* hexagonal La₂O₃, complex of Si at the La position and Sr at the La position, charge +1, spin 1/2, about C1 symmetry, nucleus: La with 7 O at 2.34 to 2.77 Å, 2.77 Å from the atom with the most spin: r2SCAN on HSE06 geometries (remark: a lower, rearranged state exists) net unpaired spin inside the atomic Voronoi polyhedron -0.006 electrons
* AlN, complex of Zr at the Al position and Zr at the Al position, charge -1, spin 1/2, about Cs symmetry, nucleus: Zr with 5 N at 2.10 to 2.79 Å, part of the defect, 2.79 Å from the atom with the most spin: r2SCAN on HSE06 geometries net unpaired spin inside the atomic Voronoi polyhedron 0.173 electrons
* m-HfO₂, complex of Sn at the Hf position and an O interstitial, charge +1, spin 1/2, about C1 symmetry, nucleus: Sn with 7 O at 2.03 to 2.40 Å, part of the defect, 2.84 Å from the atom with the most spin: r2SCAN on HSE06 geometries net unpaired spin inside the atomic Voronoi polyhedron 0.003 electrons
* 4H-SiC in P6₃mc, complex of As at the Si position and Cl at the C position, 4H polytype, charge +1, spin 1/2, on the hexagonal site of C and the hexagonal site of Si, about Cs symmetry, nucleus: C with 4 Si at 1.86 to 1.89 Å, 4.39 Å from the atom with the most spin, mean of 2 alike: r2SCAN on HSE06 geometries net unpaired spin inside the atomic Voronoi polyhedron 0.013 electrons